Computed values

compound, space group, case, theory, remark, result
Ni5Cu3In4, P3m1, at 4 GPa, TM, -, DOS near E_F (about ±0.4 eV) 0.547 states/eV per atom
YZr4O10, I4/m, +1.5% [110]/[001] shear strain, r2SCAN meta-GGA, -, DOS near E_F (about ±0.4 eV) 0.515 states/eV per atom; E_strain 0.542 meV atom⁻¹; τ 1.005 GPa
ordered VPtSe3.5Te0.5, P3m1, ISPIN = 1, DFT-LDA, -, DOS near E_F (about ±0.4 eV) 0.582 states/eV per atom
Hf3Ti2Se9Te, P3m1, -, OFR2, "doubtful: the average over energy may be far from the value at the Fermi level itself, and can even change the other way", DOS near E_F (about ±0.4 eV) 0.234 states/eV per atom
NbPt4Se8Te2, P3m1, at a pressure of 2 GPa, MS0, -, DOS near E_F (about ±0.4 eV) 0.324 states/eV per atom
In7NAs3Bi3, R3m, lattice parameters set to In7NAs3Sb3 values, r2SCAN meta-GGA, -, DOS near E_F (about ±0.4 eV) 0.141 states/eV per atom
ordered Ta1.75Nb0.25C, Pm, -, SCAN, -, DOS near E_F (about ±0.4 eV) 0.244 states/eV per atom
Ca3Hf2Te7, I4/mmm, -, BLYP, -, DOS near E_F (about ±0.4 eV) 0.248 states/eV per atom
Ru4CoIr7, C2, uniaxially strained by -1.2% along [010], r2SCAN meta-GGA, -, DOS near E_F (about ±0.4 eV) 0.936 states/eV per atom; E_strain 3.797 meV atom⁻¹; stress along the uniaxial loading direction (positive for tension) -7.535 GPa
Ti3Te4, P63/m, -, rMS-RPBEl, -, DOS near E_F (about ±0.4 eV) 0.685 states/eV per atom
Nb2MoSe8, C2/m, -, GGA-PBEsol, -, DOS near E_F (about ±0.4 eV) 0.557 states/eV per atom
Fe2Co2Pt5Au3, Cm, -, GGA-PBEsol, -, DOS near E_F (about ±0.4 eV) 0.859 states/eV per atom; electron spin polarization in an energy window around E_F -50.75 %; maximum local spin moment 3.104 μB